Simulation summary

At the DFT (r2SCAN) level, MoPd3 (Pmmn) shows a states at the Fermi level of 0.68 per eV per atom.
According to DFT (r2SCAN), FeRh5Al4 (P4/mmm) has a states at the Fermi level of 0.27 per eV per atom.
At the DFT (r2SCAN) level, YMn10Fe2 (C2221) shows a states at the Fermi level of 0.57 per eV per atom.
According to DFT (r2SCAN), HfZr5N5 (C2/m) has a states at the Fermi level of 0.40 per eV per atom.
According to DFT (r2SCAN), Zr2AuGa2 (C2/m) has a states at the Fermi level of 0.35 per eV per atom.
At the DFT (r2SCAN) level, CaYAg2Ga4 (Amm2) shows a states at the Fermi level of 0.27 per eV per atom.
According to DFT (r2SCAN), Sc2PtSi2 (Immm) has a states at the Fermi level of 0.61 per eV per atom.
According to DFT (r2SCAN), Cu6Zn2Ga (C2/m) has a states at the Fermi level of 0.26 per eV per atom.
According to DFT (r2SCAN), La3PdAl3Ge2 (P-62m) has a states at the Fermi level of 0.46 per eV per atom.
According to DFT (r2SCAN), SrLaAg2 (Fm-3m) has a states at the Fermi level of 0.80 per eV per atom.
At the DFT (r2SCAN) level, Zr4Zn3 (I4/mmm) shows a states at the Fermi level of 0.74 per eV per atom.
According to r2SCAN+rVV10, PdSn4Se3 (Pm) has a states at the Fermi level of 0.19 per eV per atom.
At the r2SCAN+rVV10 level, Bi8Se9 (R-3m) shows a states at the Fermi level of 0.043 per eV per atom.
According to DFT (r2SCAN), Hf2MnAl (P4/mmm) has a states at the Fermi level of 0.22 per eV per atom.
According to DFT (r2SCAN), HfTi6Sn (Amm2) has a states at the Fermi level of 0.75 per eV per atom.
According to DFT (r2SCAN), YTaRh2 (P4/mmm) has a states at the Fermi level of 0.78 per eV per atom.
At the DFT (r2SCAN) level, Ag2Zn3Al7 (P2/m) shows a states at the Fermi level of 0.31 per eV per atom.
At the r2SCAN+U level, Ag6NpCl12 (R-3) shows a states at the Fermi level of 0.26 per eV per atom.
At the DFT (r2SCAN) level, Ca2Rh5SnSi2 (P4/mbm) shows a states at the Fermi level of 0.22 per eV per atom.
According to DFT (r2SCAN), Cu3RuS4 (I-42m) has a states at the Fermi level of 0.38 per eV per atom.
At the r2SCAN+rVV10 level, Yb2S3 (Ia-3) shows a states at the Fermi level of 0.36 per eV per atom.
At the DFT (r2SCAN) level, La3NiSn3Ge2 (P-62m) shows a states at the Fermi level of 0.54 per eV per atom.
At the r2SCAN+rVV10 level, La6SnS4 (Cmcm) shows a states at the Fermi level of 0.63 per eV per atom.
At the DFT (r2SCAN) level, Sr4AgIn (P21/m) shows a states at the Fermi level of 0.76 per eV per atom.
At the DFT (r2SCAN) level, Pd8GaAs2 (Immm) shows a states at the Fermi level of 0.34 per eV per atom.
According to DFT (r2SCAN), ScPtSn (P-62c) has a states at the Fermi level of 0.43 per eV per atom.
According to DFT (r2SCAN), Y2Ag3Ga (Pmm2) has a states at the Fermi level of 0.50 per eV per atom.
According to DFT (r2SCAN), Sc6SiTe3S2 (C2/m) has a states at the Fermi level of 0.47 per eV per atom.
At the DFT (r2SCAN) level, SrAl(PO4)2 (P-3m1) shows a states at the Fermi level of 0.32 per eV per atom.
According to DFT (r2SCAN), MoRh5Ga4 (P4/mmm) has a states at the Fermi level of 0.43 per eV per atom.
According to DFT (r2SCAN), Ba2In3Ga5 (P-4m2) has a states at the Fermi level of 0.30 per eV per atom.
At the DFT (r2SCAN) level, Sc5Mg4Zn2 (Pbam) shows a states at the Fermi level of 0.87 per eV per atom.